{"compound": "Ca₄PBiBr₂", "space_group": "P2/m", "method": "r2SCAN", "remark": "doubtful: two programs disagree under PBEsol", "mean electronic relative permittivity": 5.778, "long-wavelength refractive index (mean over directions)": 2.404}
{"compound": "rock-salt scandium monoselenide", "space_group": "Fm3̄m", "method": "r²SCAN-L", "density of states within about 0.2 eV of the Fermi level [states/eV per atom]": 0.645, "mean Fermi velocity [10⁵ m/s]": 6.217}
{"compound": "GaNaGe", "space_group": "P6₃/mmc", "method": "PBEsol", "bulk modulus [GPa]": 34}
{"compound": "In₂BP₃", "space_group": "Imm2", "method": "PBEsol", "remark": "without LO-TO splitting", "highest zone-center phonon [cm-1]": 689}